Calculated properties

* delta-ZrH2 (Fm-3m): r2SCAN net moment 0.00 μB per atom